Calculated properties

a free-standing (100) film of 4 cation layers cut from body-centred tetragonal (P42/mnm) GaN, indexed on a 5.5 × 5.5 × 3.2 Å cell, bare
functional: r2SCAN+rVV10
remark: not checked against measurements
surface stress fxx (x along the 3.19 Å cell edge, tensile > 0): -1.34 N/m
surface stress τ transverse to the 3.19 Å unit-cell edge (τ > 0 tensile): -1.39 N/m
absolute in-plane shear surface stress parallel to the 3.19 Å cell edge: 0.00 N/m